First-principles data

1. Ca2SiO4 (C2/c): DFT (r2SCAN) electron mass (along b) 0.44 m_e, electron mass (at 15° from the normal to the ab plane) 0.49 m_e, electron mass (at 15° from a) 0.56 m_e
2. Ag6CuF8 (C2/m): DFT (r2SCAN) electron mass (along b) 0.42 m_e, electron mass (at 12° from a) 0.44 m_e, electron mass (at 12° from the normal to the ab plane) 0.60 m_e
3. Sr3MgTa2O9 (P-3m1): DFT (r2SCAN) electron mass (in the ab plane) 0.71 m_e, electron mass (along c) 1.0 m_e
4. NaInGeTe4 (I-4): r²SCAN+rVV10 electron mass (in the ab plane) 0.42 m_e, electron mass (along c) 0.37 m_e
5. RbH2Cl3 (C2/c): DFT (r2SCAN) electron mass (at 9° from a) 0.42 m_e, electron mass (along b) 0.43 m_e, electron mass (at 9° from the normal to the ab plane) 0.50 m_e
6. LiFePO4 (Cmcm): r²SCAN+U electron mass (along a) 27 m_e
7. MgInCrO4 (P4_122): r²SCAN+U electron mass (in the ab plane) 0.41 m_e, electron mass (along c) 0.40 m_e
8. SrInTaO5 (C2/c): DFT (r2SCAN) electron mass (along b) 0.39 m_e, electron mass (at 16° from the normal to the bc plane) 0.47 m_e, electron mass (at 16° from c) 0.66 m_e
9. Cu2BeSnTe4 (I-4): r²SCAN+rVV10 electron mass (in the ab plane) 0.21 m_e, electron mass (along c) 0.25 m_e
10. CsRb2SbCl6 (R3): r²SCAN+rVV10 electron mass (in the ab plane) 6.8 m_e, electron mass (along c) 6.9 m_e
11. C15H11NS (Cmc2_1): r²SCAN+rVV10 electron mass (along a) 2.2 m_e, electron mass (along b) 2.4 m_e, electron mass (along c) 4.1 m_e
12. K2Fe2Cl7 (C2/m): r²SCAN+U+rVV10 electron mass (along a) 19 m_e
13. Rb2PaF7 (C2/c): DFT (r2SCAN) electron mass (along c) 19 m_e
14. RbKLi2S2 (P4mm): DFT (r2SCAN) electron mass (in the ab plane) 0.42 m_e, electron mass (along c) 0.33 m_e
15. KLiPtBr6 (P312): r²SCAN+rVV10 electron mass (in the ab plane) 5.3 m_e, electron mass (along c) 2.9 m_e
16. CN3SO2F3 (P2_1/c): r²SCAN+rVV10 electron mass (along [101]) 5.3 m_e, electron mass (along b) 14 m_e, electron mass (at 17° from [10−1]) 19 m_e